First-principles data

Q: What does r²SCAN give for substitutional As_Si near the interface of Si4O5N2 with an Si(001) substrate (1.6 Å into the amorphous Si4O5N2 from interface 2, at a site bonded to 1 N + 3 O, Fermi level at the VBM of Si, against grey As and Si) (remark: one site in one model; includes a wider rearrangement of the stack; not checked against measurements)?
A: The formation energy of the 0 charge state is 4.75 eV and the formation energy of the -1 charge state is 5.56 eV.

Task: estimate the rev-vdW-DF2 result for Ir(100) with adsorbed CH2CHCCCHCHC (remark: this method missed its lab check).
Answer: reaction energy of formation from gaseous CH4 and gaseous H2 5.42 eV

Q: What does HISS give for a Mo vacancy (V_Mo) close to the interface between amorphous SiO2 and the underlying monolayer MoS2 (3.1 Å into the monolayer MoS2 from interface 1, at a site bonded to 6 S, Fermi level at the VBM of monolayer MoS2, against bcc Mo) (remark: one site in one model; a broken-symmetry spin state; a hybrid's energy for a metal is a doubtful reference; not checked against measurements)?
A: The formation energy of the 0 charge state is 7.92 eV.

Q: What does r2SCAN+rVV10//rev-vdW-DF2 give for NH2NH on Mo(321) with 12.6 preadsorbed NH per nm² (1.11 nm² of surface per periodic cell) (remark: the same calculation in rev-vdW-DF2 missed its lab check on clean surfaces)?
A: The reaction energy of formation from gaseous NH3 and gaseous H2 is 0.24 eV and the change in adsorption energy relative to the clean surface (positive = weaker binding) is 0.60 eV.

Q: What does optB88-vdW//rev-vdW-DF2 give for Al(EtCp)(CH3) adsorbed on Al-terminated NiAl(100) (remark: the same calculation in rev-vdW-DF2 missed its lab check; an adsorbate's ring lies on the surface, and has nearly left its metal; some starts fell apart, so it may be short-lived)?
A: The formation energy w.r.t. Al(s) + CH4(g) + H2(g) is 5.06 eV.

Task: estimate the r2SCAN+rVV10//rev-vdW-DF2 result for SiH2Cl on Ni-terminated δ-Ni2Si(100) (b < a < c setting) with 5.7 Cl nm⁻² preadsorbed (1.05 nm² of surface per periodic cell) (remark: the same calculation in rev-vdW-DF2 missed its lab check on clean surfaces).
Answer: formation energy referenced to gas-phase SiH4, HCl and H2 -2.40 eV and change in adsorption energy relative to the clean surface (positive = weaker binding) 0.66 eV

Q: What does RPBE//rev-vdW-DF2 give for CH3CNHCH on the Co/Si-terminated (110) surface of CoSi2 (remark: the same calculation in rev-vdW-DF2 missed its lab check)?
A: The formation energy referenced to gas-phase CH4, NH3 and H2 is 4.31 eV.

Task: estimate the optB88-vdW//rev-vdW-DF2 result for CNH adsorbed on Al/Ru-terminated RuAl(110) (remark: the same calculation in rev-vdW-DF2 missed its lab check).
Answer: formation energy referenced to gas-phase CH4, NH3 and H2 1.31 eV